SmMoO3 (space group Pnma) by r2SCAN meta-GGA -> mean atomic volume 12.6 A^3/atom
Cr7Se9Cl3 (space group Cm) by r2SCAN meta-GGA -> largest atom-resolved magnetic moment 3.07 μB, spontaneous magnetization 0.60 T, min(E_non-FM) − E_FM 18 meV per magnetic atom
RbSnICl2 (space group Pnma) by r2SCAN+rVV10 -> calculated direct gap E_g^dir 3.17 eV
VFe3 (space group P4/mmm) by r2SCAN meta-GGA -> ρ_calc 7.50 g/cm³, ΔE vs. competing phases 11 meV per atom, crystal binding energy relative to isolated atoms 4.76 eV/atom, total density of states (TDOS) at E_F 0.43 per eV per atom
KTh2Te6 (space group Amm2) by r2SCAN+rVV10 -> mean atomic volume 35.6 A^3/atom
AuInSe2 (space group P-42_1m) by r2SCAN+rVV10 -> formation energy from the elements -0.42 eV/atom
HfFeSi2 (space group Immm) by r2SCAN meta-GGA -> calculated E_gap 0.00 eV
Ba3P14 (space group R32) by r2SCAN+rVV10 -> ρ_calc 3.14 g/cm³, crystal binding energy relative to isolated atoms 3.78 eV/atom
NaAlC (space group P4/nmm) by AFQMC on cohesion (against r2SCAN) -> AFQMC correction to the cohesive energy -0.05 eV/atom
K3Sc2Bi3 (space group Pmmn) by r2SCAN meta-GGA -> formation energy from the elements -0.64 eV/atom
Ga4SiAs2S (space group I-42m) by HSE06+D3 -> calculated E_gap 1.88 eV
CrVO4 (space group P4_3) by r2SCAN+U -> formation energy from the elements -2.32 eV/atom
Tl2PdI4Cl2 (space group Pc) by r2SCAN+rVV10 -> ρ_calc 6.19 g/cm³, ΔE vs. competing phases 31 meV per atom, crystal binding energy relative to isolated atoms 2.56 eV/atom
PdTeI (space group P4_2/mmc) by r2SCAN meta-GGA -> rigidity modulus 16 GPa, elastic modulus (E) 40 GPa
MnBr2 (space group P-3m1) by r2SCAN+rVV10 -> magnetization M 0.00 μB per atom
SrHfSiO5 (space group C2/c) by r2SCAN meta-GGA -> high-frequency dielectric constant ε_∞ (r2SCAN) 3.33